Calculated properties

orthorhombic ordered CaSn0.5Ge0.5N2 (space group Pmn21, No. 31) / r2SCAN (remark: signs depend on the cell's orientation) / r51 (ionic): 0.68 pm/V / r33 (ionic): -0.79 pm/V / r23 (ionic): -0.27 pm/V / r42 (ionic): 0.08 pm/V / r13 (ionic): 0.15 pm/V